Computed values

According to r²SCAN, a freestanding (0001) thin film (t = 3.02 nm) of MoP [No. 187] (19 atomic planes, Mo termination on each side, ordered F adsorption on the top surface at 5.5 atoms nm⁻², [11-20] transport at 300 K) (remark: not checked against measurements) has a ballistic conductance per width of 21.0 G₀/nm, a ballistic conductance per cross-sectional area of 0.537 ×10¹⁵ S/m², a ratio to the bulk's ballistic conductance per area of 0.896, a ratio to the bulk's conductivity (at the same constant relaxation time) of 0.579 and a ratio to the clean film's ballistic conductance (along the same crystal direction) of 0.940.